First-principles data

r²SCAN+rVV10 gives LiPdTe (space group F-43m) a volume of 19.5 Å³ per atom. r²SCAN+rVV10 gives LiRe2Al2 (space group I4/mmm) a volume of 14.2 Å³ per atom. r²SCAN gives PbPtS2 (space group Cmc21) a volume of 25.1 Å³ per atom. r²SCAN predicts that Pt7AuO16 (space group P-1) has a net moment of 0.00 μB per atom.